Simulation summary

According to r2SCAN+rVV10, a gain peak (mostly the antisymmetric C-H stretch of CH3 bonded to C) in the infrared difference spectrum (after less before, reacting groups only, field normal to the surface, 20 cm-1 line width) of the step O-H* + Ru(EtCp)(dmpd) → O-Ru(EtCp)* + Hdmpd (dmpd = 2,4-dimethylpentadienyl) on Q³ α-cristobalite SiO2(101) surface (4.9 SiOH nm⁻²) (1.6 nm² surface cell) (remark: not checked against measurements; the product may have lower forms) has an infrared intensity gained (per cell, as that of one line of the same height) of 3.3 km/mol.
At the r2SCAN+rVV10 level, a gain peak (mostly the umbrella of CH3 bonded to Si) in the infrared difference spectrum (after less before, reacting groups only, field normal to the surface, 20 cm-1 line width) of the step SiH3CH3(g) → SiH2CH3* + H* (at two bonded surface atoms (bare Si and bare Si)) on otherwise H-passivated (110) surface of Si (1.3 nm² surface cell) (remark: not checked against measurements; this method's intensities are noisy on Si and Ge, and weak ones by twofold or more; the product may have lower forms) shows an infrared intensity gained (per cell, as that of one line of the same height) of 3.6 km/mol.
At the r2SCAN+rVV10 level, a gain peak (mostly the symmetric C-H stretch of CH3 bonded to Si) in the infrared difference spectrum (after less before, reacting groups only, field normal to the surface, 20 cm-1 line width) of the step O-H* + SiMe3(NMe2) → O-SiMe3* + HNMe2 on hydroxylated MgO(111), with 13.1 bridging OH per nm² (0.9 nm² surface cell) (remark: not checked against measurements; the product may have lower forms) shows an infrared intensity gained (per cell, as that of one line of the same height) of 3.2 km/mol.
At the r2SCAN+rVV10 level, a gain peak (mostly the O-H stretch of OH bonded to two Al) in the infrared difference spectrum (after less before, reacting groups only, field normal to the surface, 20 cm-1 line width) of the step O-H* + MoOCl4 → O-MoOCl3* + HCl on hydroxylated α-Al2O3(0001) with a bridging OH density of 15.3 nm⁻² (1.4 nm² surface cell) (remark: not checked against measurements; the product may have lower forms) shows an infrared intensity gained (per cell, as that of one line of the same height) of 11 km/mol.
At the r2SCAN+rVV10 level, a gain peak (mostly the scissor of NH2 bonded to Si; the higher in wavenumber of 2 such) in the infrared difference spectrum (after less before, reacting groups only, field normal to the surface, 20 cm-1 line width) of the step N-MoF5* + NH3 → N-MoF4(NH2)* + HF (earlier: MoF6 binds at N-H and loses F as HF; one surface proton had also moved) on β-Si3N4(0001) functionalized with NH2 at 6.0/nm² and NH at 6.0/nm² (1.5 nm² surface cell) (remark: not checked against measurements; the product may have lower forms) shows an infrared intensity gained (per cell, as that of one line of the same height) of 19 km/mol.
At the r2SCAN+rVV10 level, a gain peak (mostly the O-H stretch of weakly hydrogen-bonded OH bonded to Hf; the higher in wavenumber of 2 such) in the infrared difference spectrum (after less before, reacting groups only, field normal to the surface, 20 cm-1 line width) of the step O-H* + HfI4 → O-HfI3* + HI on hydroxylated (-111) face of monoclinic-phase HfO2 with singly coordinated OH at 2.3 nm⁻² and bridging OH at 2.3 nm⁻² (1.3 nm² surface cell) (remark: not checked against measurements; the product may have lower forms) shows an infrared intensity gained (per cell, as that of one line of the same height) of 18 km/mol.
According to r2SCAN+rVV10, a gain peak (mostly the Ge-H stretch of GeH bonded to three Ge) in the infrared difference spectrum (after less before, reacting groups only, field normal to the surface, 20 cm-1 line width) of the step SiH4(g) → SiH3* + H* (at two bonded surface atoms (bare Ge and bare Ge)) on otherwise H-passivated (110) surface of Ge (1.4 nm² surface cell) (remark: not checked against measurements; this method's intensities are noisy on Si and Ge, and weak ones by twofold or more; the product may have lower forms) has an infrared intensity gained (per cell, as that of one line of the same height) of 28 km/mol.
According to r2SCAN+rVV10, a gain peak (mostly the symmetric Si-H stretch of SiH2 bonded to Si) in the infrared difference spectrum (after less before, reacting groups only, field normal to the surface, 20 cm-1 line width) of the step Si2H6(g) → Si2H5* + H* (at the two atoms of one dimer (bare Si and bare Si)) on clean Si0.75Ge0.25(001)-2×1 (2.4 nm² surface cell) (remark: not checked against measurements; this method's intensities are noisy on Si and Ge, and weak ones by twofold or more; the product may have lower forms) has an infrared intensity gained (per cell, as that of one line of the same height) of 7.1 km/mol.